Computed values

[LDA] Pb2Ge2STe3 [R3m, No. 160], +3.6% biaxial strain in the (0001) plane (remark: without LO-TO splitting): highest phonon wavenumber at q = 0 (without LO–TO splitting) = 189 cm-1
[PBEsol] D022 VNi3, +1.5% biaxial strain in the (001) plane, other dimensions held: minimum optical phonon frequency ω_min at the Γ point (imaginary modes negative) = 198.8 cm-1
[PBEsol] RbBr2 [I4/mmm, No. 139] (remark: without LO-TO splitting): highest phonon wavenumber at q = 0 (without LO–TO splitting) = 227 cm-1
[HSE06] Ca4ZnCdAs4 [Cm, No. 8] (remark: doubtful: it includes the strain energy of another functional's geometry): ΔE_mix vs. Cmc21 Ca2CdAs2 and Cmc21 Ca2ZnAs2 = 3.750 meV atom⁻¹
[HSE06] Ba2SrS3 [Immm, No. 71]: calculated electronic band gap = 3.19 eV
[r²SCAN] BaSr3Mg2Sb3As [Cm]: atomic volume = 34.2 Å^3/atom
[PBEsol] CsClF6 [R-3, No. 148] (remark: doubtful): reciprocal of the direction-averaged inverse hole effective mass = 4.214 m₀
[r²SCAN] CrAlH6 [R-3]: atomic volume = 8.4 Å^3/atom
[r²SCAN] Y2ScInN4 [Pmmm, No. 47], at 2.5 GPa: atomic volume = 13.3 Å^3/atom
[GAM] BeCd3TeS3 [R3m]: atomic volume = 25.9 Å^3/atom
[LDA] KRbLaSbSe4 [P2/m, No. 10]: m_e* = 0.26 m₀
[r²SCAN] CaIn2Cl4 [C2/m, No. 12] (remark: doubtful): m_e* = 0.66 m₀
[HSE06] TiMnAu4 [C2/m, No. 12]: bulk modulus B = 141 GPa
[PET-OMat-S (machine-learned potential)] InGa2AlP4 [Pm, No. 6]: atomic volume = 22.2 Å^3/atom
[AFQMC] Si2SSe3 [Cm]: E_coh = 3.967 eV/atom
[r2SCAN+SOC] HfZrPdZn [P4mm, No. 99]: N(E) within ~0.2 eV of E_F = 0.837 states/eV per atom, mean Fermi velocity ⟨v_F⟩ = 3.032 10⁵ m/s
[PBEsol] ordered In0.4Al0.6N [R3m, No. 160], at 20 GPa (remark: doubtful): static ε_r = 9.3
[rev-vdW-DF2] Ag3Y6Al2In [Immm] (remark: doubtful: it includes the strain energy of another functional's geometry): formation enthalpy = -0.41 eV/atom
[LDA] ZnSnSeO6 [P312, No. 149] (remark: doubtful): static ε_r = 15.7
[RPA@r2SCAN] RbLiCdO2 [P3m1, No. 156]: formation enthalpy = -1.47 eV/atom
[PET-OMat-S (machine-learned potential)] Al4BAs3Sb2 [Cm, No. 8] (remark: without LO-TO splitting): highest phonon wavenumber at q = 0 (without LO–TO splitting) = 557 cm-1
[PET-OMAD-S (machine-learned potential)] barium aluminum sulfide (BaAl2S4) [I422, No. 97]: VRH shear modulus G = 19.49 GPa, polycrystalline Young's modulus (Hill) = 48.94 GPa, elastic stiffness constant C11 = 54.38 GPa, elastic stiffness constant C12 = 15.46 GPa, elastic stiffness constant C13 = 18.03 GPa, elastic stiffness constant C33 = 99.69 GPa
[MACE-MPA-0 (machine-learned potential)] Co2AlSi [Fm-3m, No. 225]: bulk modulus B = 233 GPa
[PBEsol] BaRh2Ge2 [I4/mmm, No. 139], on the lattice of BaAg2Ge2: (ρλ)_c = 17.98 10⁻¹⁶ Ω m²